DFT results

Calculations on the (110) surface plane of tetragonal CuInSn2 (P4/mmm) (film thickness 4.5 Å) with HSE06 (remark: doubtful: it includes the strain energy of another functional's geometry) yield a surface energy γ of 0.5 J/m2.

With LDA, we obtain for MgGa (P-1) an average DOS within approximately ±0.4 eV of the Fermi level of 0.314 states/eV per atom.

Calculations on an In_Al center in monoclinic Sr3Al2Sn4 (C2/m) (1-in-6 replacement) with PBEsol yield an average DOS within approximately ±0.4 eV of the Fermi level of 0.266 states/eV per atom.

Calculations on the (110) surface plane of tetragonal Ru4IrNiAl4 (P4mm) (film thickness 4.1 Å) with SevenNet-0 (machine-learned potential) yield a surface energy γ of 2.0 J/m2.

Calculations on a Sn_In center (next to 2 As and 2 P) in orthorhombic InGa3P2As2 (Pmm2) (1-in-4 replacement) with PBEsol (remark: doubtful) yield an energy of substitution of 1.0 eV.

With PBEsol, we obtain for Mg2SeS (Fmm2) a G_VRH of 8.28 GPa, a Hill-averaged Young's modulus of 23.18 GPa, an E_mix (ref. MgSe and MgS, both I-43m) of 2.238 meV atom⁻¹, a Hill-averaged Poisson ratio of 0.399, a longitudinal wave velocity of the polycrystalline aggregate of 4.765 km/s and a speed of sound (shear waves, polycrystal) of 1.955 km/s.

Calculations on rhombohedral ZnSnS3 (R-3) with rev-vdW-DF2 yield an effective mass of electrons of 0.12 m₀.

Calculations on an isolated sheet of trigonal Ti2CF2 (P-3m1) (thickness of 2 layers) with LDA yield an average DOS within approximately ±0.2 eV of the Fermi level of 0.364 states/eV per atom.

With PBEsol+DMFT, we obtain for a W_Mo center in cubic double perovskite Ba2YMoO6 (1-in-4 replacement) a largest paramagnetic-state d-shell local moment at long times of 1.003 μB and a highest instantaneous on-site magnetic moment of the d electrons of 1.743 μB.

With WC, we obtain for the (10-10) surface plane of NiAs-type PdTe (film thickness 10.8 Å) an average DOS within approximately ±0.2 eV of the Fermi level of 0.483 states/eV per atom.

With r2SCAN, we obtain for tetragonal HfTiTaPd (P4mm) a lattice parameter a of 3.227 Å, a c lattice constant of 6.778 Å, a ρ of 12.09 g/cm^3, a mean nearest-neighbour (NN) spacing of 2.809 Å and a shortest interatomic contact of 2.786 Å.

Calculations on a vanadium-for-Mo substitution (14-fold site) in tetragonal Ta2Mo3 (I4/mmm) (1-in-15 replacement) with AM05 (remark: doubtful: it includes the strain energy of another functional's geometry) yield an energy of substitution of 0.2 eV.

Calculations on tetragonal Nb2CoIr5 (I4/mmm) with r2SCAN yield a heat of formation of -0.6 eV atom⁻¹.

Calculations on the (101) surface plane of tetragonal Ta4FePt (P4/mcc) (film thickness 7.9 Å) with SCAN+rVV10 yield a work function φ of 4.5 eV.

Calculations on cubic ScZrRuFe (F-43m) with r2SCAN yield a lattice parameter a of 6.359 Å.

With r2SCAN, we obtain for the (11-20) surface plane of trigonal Ir2InO6 (P-31m) (film thickness 5.1 Å) (remark: doubtful: the reference from which the result counts may be unsound) a surface energy γ of 1.4 J/m2.

With HSE06, we obtain for CrPd4 (I4/m) (remark: not the ground state; doubtful: it includes the strain energy of another functional's geometry) a heat of formation of -0.2 eV atom⁻¹.

With HSE06, we obtain for a Zn_Al center in hexagonal Hf3AlN2 (P63/mmc) (1-in-8 replacement) an energy of substitution of 1.0 eV.

Calculations on a neutral Vac_C center (site 2 of 2) in rhombohedral Nb5C4N (R-3m) (40-atom simulation cell, with respect to the elemental phases) with PBEsol yield a defect formation enthalpy ΔH_f of 0.3 eV.

With SOGGA, we obtain for MnP-type IrSi (Pnma) (remark: doubtful: it includes the strain energy of another functional's geometry) a heat of formation of -0.8 eV atom⁻¹. As measured, it has a formation enthalpy of -134 kJ/mol (298 K).

Calculations on the (110) surface plane of tetragonal TiRuRhZn (P4mm) (film thickness 4.3 Å) with r2SCAN+SOC yield a surface energy γ of 2.2 J/m2.

With LDA, we obtain for the (10-10) surface plane of hexagonal Rh3Sn (P63/mmc) (film thickness 9.6 Å) (remark: doubtful: it includes the strain energy of another functional's geometry) a surface energy γ of 1.7 J/m2.

With PBEsol, we obtain for the (101) surface of Ca4SnP (P4/mmm) (4.1 Å film) a surface energy γ of 0.5 J/m2.

With AM05, we obtain for a neutral Vac_Rh center in rhombohedral Mg4Rh2AuCu (R-3m) (periodic cell with 32 atoms) an average DOS within approximately ±0.4 eV of the Fermi level of 0.402 states/eV per atom.

Calculations on a neutral H_i center in rhombohedral Cd3InAlO6 (R3m) (33-atom simulation cell, with respect to the elemental phases) with LDA (remark: doubtful: it includes the strain energy of another functional's geometry) yield a defect formation enthalpy ΔH_f of -0.6 eV.

Calculations on an In_Au center (site 1 of 2) in orthorhombic La2Au3Ag (Fmmm) (1-in-18 replacement) with HSE06 yield an average DOS within approximately ±0.4 eV of the Fermi level of 0.605 states/eV per atom.

Calculations on Gd substituting for U in USi3 (Pm-3m) (1 in 8) with PBEsol yield an average DOS within approximately ±0.4 eV of the Fermi level of 0.808 states/eV per atom, a spin polarisation of the electronic states near the Fermi level of -0.03 %, a total magnetization of the cell of 6.867 μB and a largest on-site spin moment of 6.786 μB.

With HSE06, we obtain for FrSeO2F (P21/m) a heat of formation of -1.5 eV atom⁻¹.

Calculations on hexagonal Mg2Rh (P-62m) with PET-OMat-S (machine-learned potential) yield a heat of formation of -0.4 eV atom⁻¹.

With r2SCAN, we obtain for the (100) surface of Cu2SnS3 (Cmc21) (11.4 Å film) a mean nearest-neighbour (NN) spacing of 2.270 Å, an extent of the slab's atomic coordinates along the surface normal of 9.854 Å and a shortest interatomic contact of 2.212 Å.

Calculations on an isolated sheet of monoclinic Ga8Te3Se5 (Cm) (1 monolayer) with PET-OMAD-S+D3(BJ) (machine-learned potential) yield a cleaving energy of 0.5 J/m2.

With r2SCAN+rVV10, we obtain for Ti substituting for Te (6-fold site) in Te4O9 (R-3) (1 in 8) (remark: doubtful: two programs disagree under rev-vdW-DF2) a ⟨d⟩ from the doped site to its 6 NNs of 1.947 Å.